Simulation summary

DFT (r2SCAN) gives SrSiSb (space group R3) a DOS near E$_{F}$ (about ±0.4 eV) of 0.414 states/eV per atom.